Simulation summary

Calculations on AgZn₂BO₄ (Pmn2₁, #31) with r²SCAN yield a density of 6.20 g/cm³, an energy above competing phases of 38 meV/atom and a cohesive energy of 4.56 eV/atom.

With r²SCAN, we obtain for Ru3P2 (P-3m1) a density of 8.81 g/cm³, an energy above competing phases of -38 meV/atom, a cohesive energy of 5.68 eV/atom and a states at Fermi level of 0.44 per eV per atom.

Calculations on Na₃Ba₃Au₂ (P6̄2m, #189) with r²SCAN yield a density of 4.86 g/cm³, an energy above competing phases of 26 meV/atom, a cohesive energy of 2.42 eV/atom and a states at Fermi level of 0.52 per eV per atom.

With r²SCAN, we obtain for WRu₆In₅ (Cmmm, #65) a density of 11.73 g/cm³, an energy above competing phases of 117 meV/atom, a cohesive energy of 4.85 eV/atom and a states at Fermi level of 0.45 per eV per atom.

Calculations on NbAs (I41md) with r²SCAN yield a density of 7.93 g/cm³, an energy above competing phases of -109 meV/atom, a cohesive energy of 5.43 eV/atom and a states at Fermi level of 0.06 per eV per atom. In the lab, it shows a density of 7.93 g/cm³ (tetragonal).

With r2SCAN+rVV10, we obtain for Mg₂CdSe₃ (Cc, #9) a density of 4.12 g/cm³, an energy above competing phases of 14 meV/atom and a cohesive energy of 3.38 eV/atom.

With r²SCAN, we obtain for Zr₅AgPb₃ (P6₃/mcm, #193) a density of 9.75 g/cm³, an energy above competing phases of -10 meV/atom, a cohesive energy of 4.76 eV/atom and a states at Fermi level of 0.80 per eV per atom.

With r²SCAN, we obtain for phenacite-type germanium(IV) nitride a density of 5.27 g/cm³, an energy above competing phases of -155 meV/atom and a cohesive energy of 4.56 eV/atom. When Ge3N4 (hexagonal) is measured, the density is 5.25 g/cm³ (powder, 298 K).

Calculations on Sr₄Sb₂O (I4mm, #107) with r2SCAN+rVV10 yield a density of 4.78 g/cm³, an energy above competing phases of -77 meV/atom and a cohesive energy of 4.15 eV/atom.

Calculations on HgC₃NH₁₀I₃ (P2₁/c, #14) with r2SCAN+rVV10 yield a density of 3.63 g/cm³, an energy above competing phases of 64 meV/atom and a cohesive energy of 3.40 eV/atom.

With r²SCAN, we obtain for Gd₂Co₂GaC (Immm, #71) a density of 8.26 g/cm³, an energy above competing phases of 13 meV/atom, a cohesive energy of 5.03 eV/atom and a states at Fermi level of 0.49 per eV per atom.

With r2SCAN+U, we obtain for Cu8PdAl15O32 (C2/m) a density of 4.79 g/cm³, an energy above competing phases of 49 meV/atom and a states at Fermi level of 0.15 per eV per atom.

With r²SCAN, we obtain for MgAl₂Ge₂ (P3̄m1, #164) a density of 3.79 g/cm³, an energy above competing phases of -26 meV/atom, a cohesive energy of 3.46 eV/atom and a states at Fermi level of 0.09 per eV per atom.

With r²SCAN, we obtain for Cd₁₆ReSi₁₅N₃₂ (P1, #1) a density of 6.14 g/cm³, an energy above competing phases of 64 meV/atom, a cohesive energy of 4.52 eV/atom and a states at Fermi level of 0.10 per eV per atom.

With LDA, we obtain for ScTi₃N₄ (Cmmm, #65) a density of 5.38 g/cm³, an energy above competing phases of 11 meV/atom and a states at Fermi level of 0.36 per eV per atom.

Calculations on Sc₂InS (P6₃/mmc, #194) with r²SCAN yield a density of 4.69 g/cm³, an energy above competing phases of 14 meV/atom, a cohesive energy of 4.68 eV/atom and a states at Fermi level of 0.51 per eV per atom.

With r²SCAN, we obtain for BeHfTe (P4/nmm, #129) a density of 7.77 g/cm³, an energy above competing phases of 598 meV/atom, a cohesive energy of 4.23 eV/atom and a states at Fermi level of 0.14 per eV per atom.

With r²SCAN, we obtain for Hf₃AuN (Pm3̄m, #221) a density of 14.74 g/cm³, an energy above competing phases of 116 meV/atom, a cohesive energy of 6.52 eV/atom and a states at Fermi level of 0.47 per eV per atom.

With r2SCAN+rVV10, we obtain for Hg4MnIn2Te8 (I-4m2) a density of 6.82 g/cm³, an energy above competing phases of 5 meV/atom and a cohesive energy of 2.43 eV/atom.

Calculations on TlPt₂Se₃ (P3̄m1, #164) with r2SCAN+rVV10 yield a density of 10.00 g/cm³, an energy above competing phases of -63 meV/atom and a cohesive energy of 4.28 eV/atom.

With r2SCAN+U, we obtain for Ni₅ZrO₄(BO₃)₂ (Pnma, #62) a density of 5.33 g/cm³ and an energy above competing phases of 3 meV/atom.

Calculations on BiCuP2Te6 (R-3) with r2SCAN+rVV10 yield a density of 5.94 g/cm³, an energy above competing phases of 132 meV/atom and a cohesive energy of 2.87 eV/atom.

Calculations on 1T-tantalum carbosulfide with r²SCAN yield a density of 8.75 g/cm³, a cohesive energy of 6.95 eV/atom and a states at Fermi level of 0.268 per eV per atom.

Calculations on LaRhBi₂ (P4/nmm, #129) with r2SCAN+rVV10 yield a density of 10.34 g/cm³, an energy above competing phases of 21 meV/atom, a cohesive energy of 4.52 eV/atom and a states at Fermi level of 0.57 per eV per atom.